With LAK ΔSCF on r²SCAN geometries, we obtain for a Ga atom (neighbours O at 1.79, 1.89 and 1.96 Å; H at 1.61 Å; nearest metal Zn at 2.68 Å; 1.61 Å from the defect) at interstitial H (charge -1; as H on metal; nearest metals Ga at 1.6 Å, Zn at 1.7 Å, In at 2.9 Å, Zn at 3.0 Å and Zn at 3.5 Å) in amorphous InGaZnO4 (remark: not checked against measurements; a learned potential made the glass; usually not the lowest form at this charge; includes a lasting rearrangement of the glass; without the cell's charged background, about 0.2 eV higher per unit of positive charge) an E_B(Ga 2p) − ⟨E_B(Ga 2p, defect-free film)⟩ of 0.48 eV.
With r²SCAN ΔSCF, we obtain for a Ga atom (neighbours O at 1.84, 1.90, 1.94, 1.96 and 2.03 Å; nearest metal Ga at 2.92 Å; 2.51 Å from the defect) at interstitial H (charge +1; as a hydroxyl; nearest metals Ga at 2.5 Å, Ga at 2.5 Å, Ga at 2.7 Å, Ga at 2.7 Å and Ga at 2.8 Å) in amorphous In-Ga-Zn oxide (In:Ga:Zn = 1:4:1) (remark: not checked against measurements; a learned potential made the glass; without the cell's charged background, about 0.2 eV higher per unit of positive charge) an E_B(Ga 2p) − ⟨E_B(Ga 2p, defect-free film)⟩ of 0.28 eV.